{"compound": "ordered Hf0.5Zr0.5O2", "space_group": "#59", "system": "(010) face, slab thickness = 5.4 Å", "method": "PBE", "ionization energy [eV]": 4.83}
{"compound": "LaLuTe6", "space_group": "#38", "system": "sheet, 2 layers thick", "method": "PBE+D3(BJ)", "mean distance to the nearest neighbour [Å]": 3.107, "height between the outermost atoms [Å]": 21.96, "mean spacing of the layers [Å]": 12.77}
{"compound": "FeB-type TiSi", "system": "Ta_Ti, 25% Ta doping", "method": "TPSS", "density of states within about 0.4 eV of the Fermi level [states/eV per atom]": 0.443}
{"compound": "LiTi3S6", "space_group": "P-3m1", "system": "V substituting for Ti (site 1 of 2), 1 in 12", "method": "SevenNet-l3i5 (machine-learned potential)", "remark": "doubtful: it includes the strain energy of another functional's geometry", "substitution energy [eV]": 1.37}
{"compound": "L12 Fe3Ge", "system": "(111) face, slab thickness = 8.3 Å", "method": "PBEsol", "work function [eV]": 4.79}
{"compound": "AlGa2SbAs2", "space_group": "#5", "method": "PBEsol", "density [g/cm³]": 4.923, "mean distance to the nearest neighbour [Å]": 2.490, "lattice constant a [Å]": 5.828, "lattice constant b [Å]": 17.41, "lattice constant c [Å]": 5.825, "β of the conventional cell [°]": 90.02}
{"compound": "NbYO4", "space_group": "#13", "system": "Lu_Y, substitution level 1/4", "method": "PBEsol", "lattice constant a [Å]": 5.070, "lattice constant b [Å]": 5.367, "lattice constant c [Å]": 5.260, "mean distance from the doped site to its 8 nearest neighbours [Å]": 2.304, "change in volume per atom [%]": -1.246}
{"compound": "In2GaAlN4", "space_group": "I-4", "system": "neutral In vacancy (site 1 of 2), 32-atom cell, from the pure elements", "method": "PBEsol", "defect formation energy [eV]": 5.61}
{"compound": "TiO2", "system": "(001) film, about 9 Å thick, with S for the outermost O", "method": "PBEsol", "mean distance to the nearest neighbour [Å]": 1.895, "height between the outermost atoms [Å]": 9.219, "distance from a replaced site to the nearest atom of the rest of the film [Å]": 2.283}
{"compound": "ordered Cd0.5Hg0.5Se0.25Te0.75", "space_group": "#160", "system": "In_Hg (next to 4 Te), substitution level 1/8", "method": "r²SCAN+D4", "remark": "doubtful: it includes the strain energy of another functional's geometry", "substitution energy [eV]": -0.29}
{"compound": "ordered Al0.5Ga0.5P", "space_group": "#115", "method": "PET-OMAD-S+D3(BJ) (machine-learned potential)", "volume [Å³/atom]": 19.8}
{"compound": "TaHfS2Se2", "space_group": "#10", "system": "sheet, 2 layers thick", "method": "LDA", "work function [eV]": 5.24}
{"compound": "SnPb3SeTe3", "space_group": "#123", "system": "P_Se, substitution level 1/4", "method": "PET-OMAD-S (machine-learned potential)", "substitution energy [eV]": 1.34}
{"compound": "TiS2", "space_group": "I-42d", "method": "PET-MAD-S 1.6 (machine-learned potential)", "energy of formation [eV/atom]": -1.27, "measured": "TiS2 (A (low-temperature solid), P-3m1): formation enthalpy -407.1 kJ/mol (298 K)"}
{"compound": "Au", "space_group": "Fm-3m", "method": "PBE", "lattice constant a [Å]": 4.156, "density [g/cm³]": 18.23, "mean distance to the nearest neighbour [Å]": 2.939, "mean distance from Au to its 12 nearest neighbours [Å]": 2.939, "measured": "a = 4.079 Å (fcc, 298 K, X-ray diffraction), density 19.3 g/cm³ (native gold)"}
{"compound": "PtSe", "space_group": "P42/mmc", "system": "Sb substituting for Se, 1 in 16", "method": "PBEsol", "density of states within about 0.4 eV of the Fermi level [states/eV per atom]": 0.413}